## Ba2CaIn3Pt4 in P-4m2
DFT (r2SCAN) results
spectral width of the indefinite-permittivity range: 0.00 eV
interband ε2 averaged over 800–2500 nm: 32